Ba5Rh6O18 (Im-3) / r2SCAN / mean absorption of a small sphere in water from 400 to 700 nm: 7.8 μm² per μm³
Sc2S (Pnma), wavelength: 633, thickness: 10 / r2SCAN / mean absorption of a small sphere in water from 400 to 700 nm: 23.4 μm² per μm³ / mean absorption of a small sphere in water from 700 to 1350 nm: 7.4 μm² per μm³ / mean ε2 of the transitions between bands from 800 to 2500 nm: 29.6